Relaxed structures from a DFT study of interstitial O near the interface of amorphous ZrO2 on amorphous Al2O3

They can include metastable forms and reference structures, such as a clean host or a free molecule. Learned potentials proposed many of the starting structures, and made any amorphous part.

A periodic cell (Al104O317Zr80, charge +1, net moment 1 μB), relaxed in HSE06:
501
Lattice="11 11 0 -11 11 0 0 0 23.5601" pbc="T T T"
Al 3.279 7.117 0.096
O 0.711 4.48 0.186
Zr 0.024 6.525 0.203
O 0.697 15.498 0.163
Zr 0.001 17.537 0.182
Al 3.207 18.091 0.262
Zr 1.088 9.457 0.366
Zr -6.368 13.219 0.423
Zr 4.614 13.206 0.435
Zr 1.089 20.442 0.422
O 7.093 7.233 0.516
O -3.852 7.266 0.473
O -1.417 14.07 0.504
O -1.403 3.056 0.575
O 3.741 5.389 0.562
O -8.697 11.109 0.591
O 2.298 11.127 0.594
O 3.715 16.383 0.618
Zr -2.891 12.769 0.796
Zr 8.107 12.764 0.833
Zr -2.961 8.932 1.049
O -2.187 10.888 0.952
O -0.934 8.24 1.069
Zr 8.023 8.891 1.059
Zr -6.503 9.967 1.141
Zr 4.46 9.962 1.066
O -0.909 19.266 1.069
O 1.645 7.546 1.286
O 1.645 18.521 1.318
O 4.362 7.738 1.445
O 8.569 10.915 1.423
O -6.618 7.729 1.54
O -3.605 4.989 1.606
O -3.599 15.969 1.597
O 0.883 1.931 1.696
O 0.846 12.935 1.666
O 6.298 9.784 1.75
O -4.635 9.884 1.792
Zr 5.329 5.769 1.906
Zr -5.679 5.724 1.966
O -6.646 12.022 1.988
O 4.334 12.025 2.003
O -6.01 14.61 2.003
O 4.979 14.621 2.03
O -0.81 5.794 2.113
O -0.797 16.84 2.114
Zr 0.011 3.794 2.203
Zr 0.006 14.791 2.164
O 0.713 9.825 2.37
O 0.74 20.801 2.395
O -4.008 12.505 2.54
O 6.946 12.581 2.599
O 3.286 9.823 2.713
O -7.688 9.835 2.763
Zr -8.929 11.571 2.786
Zr 2.064 11.57 2.758
O 1.591 4.328 3.147
Zr -0.396 8.122 3.071
O 8.484 8.913 3.111
O -2.512 9.013 3.111
O 1.581 15.305 3.123
Zr -0.372 19.039 3.078
Zr 2.95 7.889 3.261
Zr -2.701 5.323 3.388
O 3.91 6.094 3.381
O -4.352 6.686 3.395
O 6.641 6.673 3.384
Zr 7.426 10.749 3.437
Zr -2.723 16.328 3.388
O 3.92 17.097 3.447
Zr 2.984 18.9 3.358
O -1.519 3.585 3.591
Zr -3.65 10.746 3.646
Zr -5.794 13.336 3.57
Zr 5.171 13.335 3.609
O -1.511 14.6 3.566
O 1.187 7.15 3.942
O 1.236 18.079 3.944
O -1.914 11.74 4.128
O -7.684 12.549 4.119
O 3.281 12.56 4.116
O 9.053 11.705 4.206
O -4.05 14.879 4.195
O 6.945 14.917 4.212
O -1.641 6.963 4.367
O -1.616 17.936 4.391
O -5.02 9.478 4.485
O 6.071 9.56 4.463
O -10.012 11.716 4.48
O 0.975 11.722 4.465
Zr 2.726 4.916 4.657
O -6.549 14.84 4.711
O 4.414 14.859 4.724
Zr 2.669 15.922 4.651
Zr -3.548 7.908 4.882
Zr 7.464 7.93 4.878
O -0.191 8.977 4.994
Zr -2.626 13.489 4.987
Zr 8.338 13.482 5.018
O -0.115 19.949 4.969
O 3.471 8.348 5.147
O -4.462 12.341 5.057
O -7.568 8.333 5.25
O 6.469 12.448 5.159
Zr 10.394 10.82 5.532
Zr -0.622 10.861 5.508
O -2.649 9.781 5.589
O 1.843 3.356 5.683
O -3.479 5.97 5.708
O 8.476 9.641 5.652
O 1.81 14.361 5.689
O -3.475 16.957 5.696
Zr -0.056 7.143 6.034
Zr -8.651 12.369 5.98
Zr 2.329 12.373 5.971
Zr -5.13 15.702 5.995
Zr 5.848 15.713 5.997
O 1.635 5.903 6.138
Zr 4.785 9.434 6.143
Zr -0.079 18.136 6.072
Zr -6.219 9.417 6.222
O 1.619 16.899 6.169
O -0.987 1.92 6.273
O -0.764 5.187 6.299
O -6.835 11.387 6.318
O 4.138 11.394 6.3
O -1.015 12.909 6.274
O -0.768 16.161 6.306
O 4.175 5.839 6.453
O 4.173 16.856 6.487
O -3.25 3.479 6.685
O -4.463 8.301 6.677
O 6.512 8.309 6.651
O -3.266 14.464 6.663
O -9.71 10.849 6.782
O 1.264 10.86 6.771
Zr 0.759 4.12 7.226
O -6.088 14.228 7.21
O 4.9 14.244 7.205
Zr 0.759 15.121 7.254
O 1.125 8.078 7.423
O 1.117 19.082 7.446
Zr -2.478 5.261 7.514
Zr -5.277 12.385 7.541
Zr 5.745 12.401 7.461
Zr -2.475 16.239 7.522
Zr 2.902 6.888 7.649
O -1.611 7.33 7.619
Zr -3.182 9.708 7.578
Zr 7.814 9.706 7.571
O -1.103 10.442 7.553
O 9.922 10.452 7.578
O -1.592 18.287 7.638
O -3.244 11.811 7.712
O 7.778 11.809 7.659
Zr 2.892 17.89 7.667
O 1.584 2.303 7.924
O 5.824 10.345 7.915
O 1.563 13.301 7.936
O -4.545 5.274 7.971
O -7.217 8.714 8.011
O 3.789 8.715 7.951
O -5.173 10.319 7.956
O -4.543 16.264 7.97
Zr -1.44 1.612 8.252
Zr -1.453 12.605 8.272
O -0.967 3.73 8.409
Zr 0.724 9.863 8.437
O -0.98 14.719 8.417
O 1.586 5.444 8.524
O 1.577 16.456 8.55
Zr 0.741 20.866 8.459
O -6.981 11.991 8.902
O 4.01 11.999 8.895
Zr -5.878 15.228 9.038
Zr 5.127 15.226 9.032
O 6.178 13.416 9.229
O -4.825 13.424 9.263
O 4.114 6.056 9.432
O -0.007 0.721 9.518
O -2.373 5.591 9.537
O -2.624 9.27 9.484
O 8.377 9.254 9.47
Zr 4.32 10.037 9.527
O -0.037 11.693 9.521
O -2.375 16.581 9.547
O 4.116 17.056 9.458
Zr -6.678 10.035 9.584
O 3.24 3.632 9.767
O -8.799 10.426 9.803
O 2.193 10.422 9.771
Zr -8.732 12.777 9.78
Zr 2.285 12.778 9.781
O 3.241 14.635 9.761
Zr -1.535 7.452 9.901
Zr -1.528 18.441 9.911
O 0.066 8.703 10.028
O 0.068 19.703 10.04
O -2.036 2.192 10.114
O -2.036 13.192 10.131
O -5.218 8.52 10.204
O 5.779 8.513 10.165
O 2.305 7.4 10.286
O 2.302 18.396 10.319
Zr 2.165 5.339 10.472
Zr 2.176 16.334 10.49
O 0.839 3.747 10.627
Zr -1.381 4.072 10.609
O 0.842 14.759 10.65
Zr -1.381 15.074 10.629
O -5.155 10.972 10.701
O 5.836 10.959 10.676
O -0.367 6.083 11.08
Zr -6.513 7.277 11.104
Zr 4.482 7.29 11.079
Zr -5.383 12.906 11.141
Zr 5.625 12.893 11.109
O 5.618 15.049 11.066
O -5.396 15.058 11.078
O -0.375 17.082 11.108
Zr -3.698 9.631 11.196
Zr 7.291 9.623 11.177
O 3.665 9.132 11.425
O -7.291 12.585 11.449
Zr -0.805 0.866 11.458
Zr 1.563 8.961 11.545
O -7.332 9.122 11.46
Zr -0.8 11.871 11.473
O 3.715 12.61 11.456
O -2.539 7.863 11.588
O -2.544 18.863 11.584
Zr 1.564 19.945 11.57
O 1.296 1.453 11.726
O 1.304 12.461 11.73
O 8.232 11.344 11.909
O -2.763 11.35 11.932
O -2.735 4.481 12.128
O -2.745 15.48 12.136
O -0.809 2.745 12.247
O 3.266 5.927 12.19
O -4.815 6.572 12.204
O 6.178 6.582 12.196
O 3.269 16.922 12.218
Al 0.892 3.191 12.343
Al -4.456 4.84 12.274
O -0.033 10.126 12.289
O -0.803 13.755 12.26
Al -4.464 15.853 12.28
O -0.034 21.122 12.285
Al 0.899 14.199 12.368
Al -0.217 6.305 12.846
Al -8.27 12.234 12.904
Al 2.74 12.236 12.915
O -4.525 13.116 12.948
O 6.477 13.112 12.926
Al -0.213 17.294 12.874
O 1.145 7.482 12.984
O 1.146 18.474 13.021
Al -3.432 7.36 13.114
O 6.978 9.117 13.146
Al -3.436 18.365 13.11
O 0.692 4.809 13.184
O -4.012 9.113 13.163
O 0.704 15.806 13.225
O -8.879 10.483 13.401
O 2.117 10.492 13.405
O 2.226 2.923 13.506
Al -2.88 12.35 13.519
Al 8.113 12.342 13.502
O 2.218 13.906 13.549
O -1.877 6.334 13.682
O -1.883 17.334 13.688
Al 2.764 6.624 13.78
O 4.248 11.662 13.825
O -1.165 11.769 13.839
O 9.817 11.75 13.837
Al 2.76 17.601 13.819
O -6.77 11.682 13.851
O -4.362 4.645 14.037
Al -10.679 10.683 14.046
O -4.37 15.651 14.042
Al -2.575 4.572 14.125
O 3.571 8.214 14.113
Al 0.327 10.689 14.065
Al -2.584 15.578 14.136
O -7.442 8.204 14.153
O -2.348 2.836 14.429
Al -7.419 10.032 14.441
Al 3.588 10.037 14.429
Al -5.368 12.542 14.421
Al 5.63 12.541 14.399
O -2.344 13.844 14.443
O 4.393 5.894 14.656
O -3.966 11.469 14.711
O 7.032 11.47 14.702
O 4.4 16.888 14.672
Al 1.517 4.139 14.787
Al -4.138 9.695 14.839
Al 6.864 9.695 14.823
O -4.216 7.352 14.908
O 6.787 7.351 14.896
Al 1.528 15.095 14.854
O 0.856 1.232 15.014
Al -0.782 2.137 15.064
O 0.854 12.207 15.084
Al -0.771 13.141 15.081
O 1.943 5.884 15.211
Al -6.087 7.556 15.195
Al 4.918 7.563 15.169
Al -5.594 15.641 15.299
Al 5.419 15.634 15.298
O 1.963 16.843 15.271
O -5.816 9.517 15.439
O 5.191 9.508 15.422
O -0.195 9.669 15.421
O -0.16 20.663 15.412
O -0.17 3.855 15.462
O 5.227 13.836 15.546
O -0.169 14.852 15.496
O -5.762 13.843 15.559
O -2.776 9.197 15.848
O 8.242 9.189 15.808
O -2.565 5.218 15.964
O -7.953 10.813 15.964
O 3.06 10.796 15.957
O -2.57 16.233 15.969
O 2.424 3.267 16.077
Al -2.801 7.332 16.09
Al -8.784 12.41 16.096
Al -2.787 18.325 16.076
Al 2.181 12.335 16.231
O 2.383 14.188 16.177
O -1.035 7.108 16.406
O -1.01 18.101 16.386
Al 9.334 10.423 16.527
O -1.375 12.242 16.481
O 9.63 12.226 16.476
Al -0.76 5.204 16.591
Al -1.67 10.443 16.551
Al -0.757 16.209 16.616
Al 0.037 8.487 16.718
Al 0.071 19.471 16.707
O 4.307 7.388 16.831
Al 2.273 6.308 16.947
O -6.68 7.383 16.86
Al 2.257 17.269 17.015
O -5.163 15.893 17.062
O 5.85 15.892 17.056
Al -6.672 10.345 17.191
Al 4.338 10.313 17.178
Al 5.492 13.421 17.313
Al -5.505 13.454 17.332
O 1.613 7.951 17.35
O 5.287 11.748 17.435
O -5.743 11.783 17.436
O 1.638 18.948 17.404
Al -3.363 4.654 17.493
O 0.724 5.537 17.496
O 7.241 13.854 17.5
Al -3.373 15.696 17.504
O -3.757 13.878 17.554
O 0.709 16.527 17.558
O -3.654 7.152 17.673
Al 8.488 12.649 17.72
Al -2.488 12.687 17.735
O -3.652 18.165 17.66
O -2.986 11.01 17.787
O 8.019 10.971 17.796
O -8.62 12.654 17.796
O -0.664 20.699 17.821
Al 2.483 3.486 17.879
O -0.666 9.73 17.855
O 2.454 12.539 17.94
O 3.185 5.219 18.019
Al -5.392 7.634 18.008
Al 5.602 7.629 17.985
Al 2.518 14.379 17.97
O -1.406 4.383 18.107
O -1.426 15.403 18.113
O 3.175 16.176 18.078
O -5.481 9.37 18.213
O 5.538 9.354 18.183
O 2.974 10.066 18.405
O -8.074 10.161 18.455
Al 4.869 4.988 18.629
O -6.656 14.177 18.573
O 4.388 14.162 18.569
Al 4.882 15.972 18.618
Al 2.112 8.664 18.901
Al -4.078 10.224 18.865
Al 6.882 10.239 18.885
Al 2.131 19.7 18.951
O 1.159 3.614 19.086
O -3.385 5.091 19.243
Al 0.129 5.101 19.174
Al -8.572 11.704 19.233
O 1.15 14.551 19.152
O -3.402 16.143 19.244
Al 0.137 16.056 19.231
O -1.936 2.042 19.305
O 5.283 6.59 19.346
O -1.824 13.073 19.292
O -5.705 6.57 19.351
Al -2.975 6.925 19.428
Al 2.66 11.498 19.449
Al -0.373 21.4 19.42
Al -0.344 10.378 19.502
Al -2.999 17.972 19.45
O 0.679 0.775 19.634
O -3.289 8.835 19.647
O -1.243 6.759 19.68
O 7.652 8.852 19.69
O -1.27 17.881 19.68
Al -2.188 3.808 19.768
O 0.847 11.622 19.758
Al -2.202 14.858 19.752
O 0.643 8.962 19.861
O 0.658 20.038 19.883
O 1.118 6.221 20.189
O 3.014 7.915 20.191
O -4.227 11.421 20.228
O 1.112 17.245 20.199
O 3.044 18.909 20.23
O 6.665 11.412 20.277
Al 0.825 2.461 20.401
O -6.969 11.095 20.441
O -8.397 13.028 20.442
Al 0.977 13.297 20.391
O -5.712 15.428 20.439
O 5.326 15.405 20.437
O 2.733 12.995 20.466
Al 0.003 7.525 20.637
O 9.41 10.786 20.602
Al -7.09 14.189 20.563
Al 3.96 14.201 20.59
Al 0.001 18.57 20.623
O -0.683 4.067 20.733
O -1.533 10.823 20.7
Al -2.679 12.289 20.67
Al 8.223 12.266 20.721
O -0.776 15.251 20.746
O 3.712 10.622 20.774
Al 2.679 6.296 21.034
O -7.825 10.316 21.04
O -3.213 14.044 20.973
Al 2.67 17.267 21.044
Al -5.258 6.027 21.144
O -3.75 6.957 21.119
O 7.83 14.033 21.069
Al 5.696 6.079 21.158
O -3.764 17.968 21.16
Al -3.757 8.687 21.338
O 2.949 4.504 21.366
Al 7.223 8.699 21.394
Al 3.934 8.87 21.399
O 2.969 15.504 21.379
O -5.382 9.394 21.55
Al -5.453 11.332 21.523
Al 5.24 11.262 21.452
Al -6.98 8.608 21.57
O -5.952 13.204 21.579
O 5.042 13.21 21.616
O 5.635 9.356 21.695
Al -4.645 14.464 21.811
O 4.298 6.935 21.943
Al 6.369 14.431 21.864
O -6.641 6.869 21.958
O 0.428 13.42 22.099
O 0.417 2.373 22.165
O 0.054 8.012 22.343
O 0.075 19.044 22.338
Al 9.487 10.625 22.351
O -2.72 12.078 22.431
Al -1.614 10.706 22.549
O 8.419 12.006 22.507
Al -0.683 3.805 22.612
O -4.592 5.052 22.566
O -2.683 9.277 22.559
O 8.37 9.279 22.605
Al -0.682 14.845 22.552
O -4.624 16.065 22.562
O 1.933 6.319 22.691
O 1.954 17.332 22.707
O -1.595 5.447 22.942
O 0.078 10.958 23.038
O -1.611 16.492 22.965
Al 2.474 4.524 23.135
O 3.095 8.908 23.067
Al 2.472 15.519 23.146
O 0.028 21.914 23.109
O -7.832 8.841 23.171
O -5.917 11.289 23.223
O 5.055 11.322 23.235
O -8.235 13.748 23.448
Al 1.258 1.511 23.525
Al -3.265 5.694 23.534
Al 1.231 12.501 23.488
O -4.458 13.704 23.49
O 6.548 13.682 23.53
O 2.746 13.752 23.458
Al -3.287 16.687 23.526

A periodic cell (Al104O317Zr80), relaxed in HSE06:
501
Lattice="11 11 0 -11 11 0 0 0 23.5601" pbc="T T T"
O 0.705 4.499 0.145
Al 3.292 7.117 0.078
Al 3.274 18.119 0.101
Zr 0.023 6.547 0.168
O 0.703 15.493 0.171
Zr 0.014 17.537 0.189
Zr 1.126 9.446 0.398
Zr -6.386 13.244 0.448
Zr 4.627 13.233 0.435
Zr 1.091 20.454 0.404
O -1.387 3.074 0.509
O 3.735 5.392 0.549
O -3.887 7.235 0.529
O 7.138 7.264 0.469
O -8.717 11.137 0.593
O 2.311 11.136 0.596
O -1.389 14.086 0.555
O 3.732 16.398 0.564
Zr -2.872 12.793 0.84
Zr 8.119 12.793 0.806
Zr -2.962 8.89 1.05
Zr -6.535 9.965 1.049
Zr 4.48 9.973 1.042
O -0.906 8.27 1.061
Zr 8.051 8.909 1.054
O -0.905 19.272 1.07
O 1.667 7.538 1.26
O 1.647 18.546 1.285
O -6.634 7.747 1.438
O 4.376 7.744 1.426
O -2.442 10.935 1.447
O 8.57 10.944 1.408
O -3.58 4.97 1.601
O -3.593 15.994 1.6
O 0.852 1.94 1.678
O -4.7 9.784 1.736
O 6.31 9.796 1.738
O 0.862 12.934 1.69
Zr -5.665 5.764 1.91
Zr 5.324 5.758 1.912
O -6.671 12.062 2.01
O 4.354 12.053 1.998
O -6.012 14.652 2.022
O 4.992 14.65 2.013
O -0.774 5.845 2.108
O -0.785 16.838 2.122
Zr -0.003 3.805 2.164
Zr -0.002 14.8 2.186
O 0.768 9.784 2.393
O 0.746 20.806 2.394
O -4.047 12.615 2.619
O 6.957 12.619 2.578
O -7.689 9.847 2.698
O 3.328 9.846 2.69
Zr -8.928 11.58 2.769
Zr 2.081 11.571 2.771
O 1.586 4.307 3.112
Zr -0.357 8.038 3.07
O -2.512 8.924 3.109
O 8.491 8.946 3.112
O 1.591 15.316 3.122
Zr -0.358 19.05 3.077
Zr 2.974 7.911 3.24
Zr 2.973 18.908 3.252
Zr -2.722 5.333 3.398
O 3.92 6.119 3.381
O -4.353 6.68 3.387
O 6.649 6.696 3.377
Zr -3.581 10.761 3.39
Zr 7.411 10.781 3.405
Zr -2.726 16.339 3.403
O 3.923 17.117 3.384
O -1.524 3.587 3.557
Zr -5.835 13.374 3.618
Zr 5.178 13.371 3.601
O -1.533 14.584 3.571
O 1.259 7.061 3.899
O 1.251 18.077 3.921
O -7.716 12.578 4.129
O 3.29 12.575 4.117
O 9.037 11.7 4.218
O -4.057 14.936 4.224
O 6.951 14.929 4.223
O -1.984 11.687 4.252
O -1.607 6.943 4.389
O -1.611 17.953 4.389
O -4.904 9.603 4.477
O 6.087 9.597 4.468
O -10.027 11.722 4.469
O 0.978 11.714 4.47
Zr 2.658 4.979 4.623
Zr 2.676 15.969 4.631
O -6.594 14.911 4.709
O 4.419 14.898 4.71
Zr -3.53 7.948 4.882
Zr 7.469 7.957 4.873
O -0.08 8.948 4.961
Zr -2.668 13.49 5.027
Zr 8.344 13.489 5.014
O -0.092 19.955 4.97
O -7.517 8.393 5.13
O 3.477 8.401 5.119
O 6.468 12.467 5.14
O -4.57 12.511 5.201
Zr -0.597 10.812 5.538
Zr 10.393 10.82 5.533
O 1.822 3.396 5.675
O -3.474 5.99 5.721
O -2.468 9.575 5.695
O 8.509 9.613 5.684
O 1.829 14.39 5.677
O -3.476 16.994 5.709
Zr -8.683 12.397 5.971
Zr 2.325 12.395 5.968
Zr 5.848 15.745 5.996
Zr -5.161 15.757 5.992
Zr -0.09 7.151 6.083
Zr 4.783 9.455 6.146
Zr -0.077 18.153 6.079
O 1.614 5.931 6.168
Zr -6.216 9.459 6.153
O 1.624 16.925 6.169
O -0.986 1.926 6.272
O -0.772 5.171 6.299
O -6.876 11.417 6.323
O 4.139 11.419 6.307
O -0.976 12.934 6.271
O -0.767 16.183 6.305
O 4.17 5.91 6.468
O 4.176 16.896 6.469
O 6.503 8.332 6.648
O -3.251 3.478 6.689
O -4.498 8.335 6.654
O -3.243 14.491 6.694
O -9.731 10.866 6.78
O 1.281 10.865 6.782
Zr 0.76 4.135 7.236
O -6.108 14.278 7.2
O 4.901 14.265 7.202
Zr 0.764 15.136 7.237
Zr -5.251 12.43 7.437
O 1.129 19.097 7.449
Zr -2.478 5.245 7.525
O 1.12 8.099 7.451
Zr 5.741 12.416 7.46
Zr -2.478 16.259 7.522
Zr -3.188 9.723 7.576
Zr 7.811 9.714 7.58
O -1.073 10.471 7.594
O 9.916 10.468 7.593
O -3.213 11.823 7.632
O 7.774 11.817 7.648
Zr 2.892 6.907 7.678
O -1.567 7.281 7.661
Zr 2.902 17.902 7.675
O -1.576 18.3 7.66
O 1.586 2.32 7.926
O -5.175 10.376 7.925
O 5.822 10.361 7.928
O 1.587 13.321 7.925
O -4.546 5.285 7.974
O -7.213 8.737 7.962
O 3.78 8.739 7.959
O -4.55 16.298 7.968
Zr -1.429 12.619 8.246
Zr -1.443 1.616 8.25
O -0.967 3.731 8.421
O -0.961 14.737 8.422
O 1.578 5.458 8.547
Zr 0.749 9.878 8.463
O 1.582 16.462 8.549
Zr 0.738 20.878 8.457
O -6.977 12.025 8.933
O 4.012 12.007 8.907
Zr -5.871 15.242 9.026
Zr 5.129 15.234 9.035
O -4.811 13.437 9.214
O 6.176 13.423 9.231
O 4.114 6.067 9.446
O -0.005 0.735 9.522
O -2.62 9.254 9.466
O 8.375 9.259 9.481
Zr 4.327 10.046 9.54
Zr -6.674 10.054 9.537
O 0.014 11.738 9.521
O 4.115 17.066 9.453
O -2.382 5.581 9.553
O -2.383 16.584 9.551
O 3.244 3.641 9.775
O -8.799 10.434 9.789
O 2.21 10.429 9.802
Zr -8.728 12.785 9.786
Zr 2.276 12.779 9.782
O 3.247 14.64 9.768
Zr -1.514 7.439 9.905
Zr -1.526 18.442 9.914
O 0.073 8.714 10.045
O 0.072 19.706 10.04
O -2.046 2.191 10.114
O -2.032 13.185 10.111
O -5.226 8.517 10.179
O 5.779 8.515 10.181
O 2.31 7.403 10.31
O 2.313 18.401 10.333
Zr 2.174 5.334 10.486
Zr 2.179 16.326 10.487
O 0.839 3.758 10.648
Zr -1.387 4.071 10.617
O 0.851 14.745 10.644
Zr -1.383 15.066 10.615
O -5.154 10.964 10.694
O 5.841 10.964 10.691
O -0.366 6.082 11.1
Zr -6.529 7.302 11.105
Zr 4.482 7.291 11.1
Zr -5.403 12.904 11.082
Zr 5.619 12.9 11.114
O -5.39 15.057 11.061
O 5.617 15.053 11.068
O -0.372 17.074 11.097
Zr -3.699 9.622 11.171
Zr 7.295 9.623 11.19
O -7.329 9.151 11.44
Zr -0.808 0.873 11.457
O 3.674 9.13 11.452
Zr -0.793 11.864 11.458
O -7.301 12.603 11.475
O 3.712 12.61 11.465
O -2.543 7.851 11.57
Zr 1.57 8.95 11.575
O -2.542 18.861 11.592
Zr 1.561 19.96 11.567
O 1.283 1.467 11.739
O 1.303 12.452 11.743
O -2.754 11.338 11.908
O 8.231 11.347 11.923
O -2.746 4.486 12.138
O -2.748 15.468 12.129
O -0.826 2.751 12.246
O 3.267 5.914 12.211
O -4.828 6.583 12.207
O 6.18 6.574 12.207
O -0.81 13.743 12.245
O 3.271 16.899 12.218
Al -4.466 4.853 12.274
O -0.03 10.12 12.289
Al -4.467 15.841 12.274
O -0.055 21.12 12.281
Al 0.874 3.204 12.365
Al 0.893 14.186 12.36
Al -0.215 6.293 12.87
Al -8.288 12.25 12.921
Al 2.739 12.228 12.922
O -4.549 13.093 12.908
O 6.466 13.113 12.937
Al -0.222 17.283 12.864
O 1.15 7.465 13.017
O 1.135 18.464 13.012
Al -3.423 7.357 13.101
O -3.984 9.112 13.14
Al -3.434 18.356 13.118
O 0.668 4.796 13.23
O 6.984 9.111 13.161
O 0.685 15.789 13.212
O -8.892 10.476 13.345
O 2.121 10.475 13.4
O 2.195 2.914 13.542
Al -2.89 12.344 13.487
Al 8.112 12.352 13.506
O 2.211 13.901 13.547
O -1.885 6.338 13.687
O -1.888 17.317 13.683
Al 2.771 6.581 13.819
O -1.176 11.755 13.836
O 9.826 11.768 13.838
Al 2.74 17.588 13.804
O -6.819 11.71 13.903
O 4.238 11.667 13.852
O -4.378 4.657 14.037
O -4.379 15.627 14.035
Al 0.309 21.674 14.046
Al -2.59 4.573 14.129
O -7.44 8.182 14.072
O 3.567 8.188 14.143
Al 0.322 10.679 14.058
Al -2.592 15.56 14.122
O -2.349 2.839 14.438
Al -7.435 10.011 14.359
Al 3.581 10.02 14.437
Al 5.625 12.548 14.42
Al -5.378 12.554 14.403
O -2.357 13.826 14.425
O 4.399 5.874 14.684
O -3.97 11.478 14.691
O 7.034 11.475 14.709
O 4.377 16.909 14.734
Al -4.114 9.707 14.802
Al 6.858 9.702 14.832
Al 1.503 15.065 14.837
Al 1.519 4.06 14.857
O -4.205 7.345 14.891
O 6.788 7.337 14.905
O 0.858 1.169 15.076
Al -0.78 2.122 15.086
Al -6.07 7.584 15.136
O 0.849 12.195 15.076
Al -0.791 13.115 15.077
Al 4.921 7.546 15.194
O 1.921 16.817 15.243
O 1.959 5.804 15.254
O -5.81 9.515 15.298
Al -5.575 15.623 15.322
Al 5.421 15.655 15.314
O 5.188 9.51 15.428
O -0.184 9.644 15.396
O -0.211 20.638 15.38
O -0.174 3.82 15.504
O -0.193 14.825 15.48
O -5.743 13.827 15.591
O 5.232 13.865 15.554
O -2.769 9.192 15.826
O 8.214 9.191 15.844
O -8.045 10.601 15.925
O -2.574 5.218 15.965
O 3.04 10.769 15.961
O -2.589 16.203 15.966
Al -2.78 7.32 16.067
Al -2.808 18.319 16.095
O 2.38 3.125 16.162
Al -8.795 12.239 16.214
Al 2.176 12.316 16.228
O 2.361 14.178 16.173
O -1.01 7.084 16.374
O -1.038 18.078 16.386
Al 9.303 10.436 16.547
O -1.37 12.225 16.496
O 9.603 12.233 16.49
Al -0.776 5.184 16.613
Al -1.686 10.425 16.566
Al -0.812 16.157 16.608
Al 0.058 8.464 16.684
Al 0.029 19.463 16.674
O -6.647 7.668 16.826
O 4.349 7.399 16.86
Al 2.219 6.226 16.993
Al 2.124 17.198 16.985
Al -6.767 9.918 17.061
O -5.931 11.622 17.084
O -5.141 15.916 17.066
O 5.837 15.954 17.066
Al 4.355 10.307 17.167
O 1.622 7.905 17.339
Al 5.483 13.442 17.319
O 1.58 18.879 17.348
O 5.257 11.774 17.376
Al -5.495 13.368 17.376
Al -3.375 4.719 17.526
O 0.692 5.482 17.548
O -3.756 13.837 17.502
O 7.221 13.892 17.542
Al -3.372 15.637 17.508
O 0.639 16.46 17.558
O -3.61 7.136 17.663
Al 8.478 12.683 17.744
O -3.636 18.167 17.689
O -0.636 9.704 17.82
O -2.965 10.987 17.824
O 8.013 10.995 17.823
Al -2.479 12.666 17.761
O -0.654 20.713 17.805
Al 2.533 3.333 17.945
O -8.494 12.475 17.916
O 2.456 12.532 17.936
Al 5.627 7.644 18.012
Al -5.32 7.661 17.995
Al 2.511 14.372 17.962
O 3.165 16.212 18.016
O -1.446 4.393 18.121
O 3.164 5.171 18.053
O -5.41 9.378 18.136
O -1.472 15.319 18.102
O 5.569 9.375 18.203
O -8.031 9.975 18.4
O 2.991 10.06 18.397
O -5.413 11.832 18.453
O -6.633 14.18 18.545
Al 4.872 4.991 18.609
O 4.367 14.195 18.566
Al 4.86 16.011 18.625
Al 2.142 8.645 18.873
Al 6.93 10.214 18.928
Al -4.177 10.352 18.921
Al 2.083 19.593 18.906
O 1.155 3.493 19.125
Al 0.152 5.001 19.224
O 1.153 14.544 19.152
Al 0.098 16.03 19.249
O -1.903 2.075 19.315
O -3.407 5.144 19.277
O -5.716 6.616 19.33
O -3.413 16.093 19.253
O 5.299 6.584 19.357
Al -0.307 10.366 19.434
Al -8.279 11.449 19.425
Al 2.667 11.494 19.445
O -1.902 13.041 19.351
Al -0.319 21.366 19.422
Al -3.004 6.995 19.476
Al -3.001 17.921 19.46
O -1.288 6.905 19.695
O 7.692 8.822 19.721
O -3.415 8.876 19.676
O -10.12 11.584 19.74
O -1.27 17.767 19.67
Al -2.218 3.854 19.778
O 0.693 8.978 19.842
O 0.847 11.63 19.752
Al -2.226 14.815 19.79
O 0.617 19.939 19.84
O 1.109 6.216 20.169
O 3.036 7.903 20.172
O 1.11 17.21 20.18
O 2.996 18.9 20.213
O 6.682 11.415 20.281
Al 1.014 2.254 20.385
O -8.238 12.964 20.44
Al 0.985 13.302 20.406
O -5.687 15.419 20.433
O 5.289 15.461 20.438
O -4.235 11.342 20.491
O 2.739 12.992 20.464
Al 0.013 7.547 20.611
O -1.53 10.772 20.604
O 9.441 10.81 20.566
Al -7.042 14.202 20.577
Al 3.945 14.222 20.59
Al -0.023 18.505 20.623
O -0.766 4.235 20.739
Al 8.238 12.29 20.708
O -7.262 10.597 20.769
O 3.728 10.621 20.764
Al -2.716 12.267 20.778
O -0.773 15.198 20.751
Al 2.679 6.293 21.009
O 7.799 14.044 21.046
Al 2.665 17.291 21.044
O -3.189 14.026 21.081
Al -5.298 6.098 21.169
Al 5.697 6.059 21.166
O -3.772 7.003 21.178
O -3.753 17.933 21.171
O 2.956 4.506 21.345
Al 7.234 8.667 21.422
Al -3.794 8.751 21.389
Al -7.072 8.855 21.416
Al 3.949 8.865 21.387
Al 5.252 11.274 21.444
O 2.944 15.509 21.373
Al -5.757 11.263 21.492
O -5.97 13.223 21.622
O 5.042 13.232 21.596
O 5.65 9.351 21.69
O -5.391 9.338 21.785
Al 6.351 14.465 21.847
O -6.709 6.932 21.949
O 4.307 6.934 21.937
Al -4.649 14.439 21.863
O 0.443 2.393 22.087
O 0.439 13.398 22.119
O 0.066 8.055 22.32
Al -1.466 10.612 22.349
Al 9.499 10.64 22.316
O 0.026 19.016 22.321
Al -0.667 3.841 22.547
O -2.458 12.04 22.543
O 8.439 12.024 22.483
O -4.623 5.076 22.573
O -2.632 9.31 22.607
O 8.386 9.302 22.594
Al -0.679 14.83 22.576
O -4.642 16.052 22.591
O 1.938 6.334 22.663
O 1.923 17.33 22.692
O -1.601 5.49 22.957
O -1.605 16.473 22.962
Al 2.471 4.534 23.116
O -7.922 8.911 23.074
O 3.114 8.916 23.055
O 0.064 10.932 23.106
Al 2.467 15.53 23.144
O 0.032 21.934 23.081
O 5.071 11.345 23.222
O -5.959 11.355 23.257
Al 1.246 1.528 23.506
O 2.743 2.764 23.451
Al -3.271 5.69 23.53
Al 1.255 12.521 23.518
O -4.435 13.67 23.524
O 6.557 13.701 23.506
O 2.753 13.761 23.463
Al -3.279 16.693 23.521
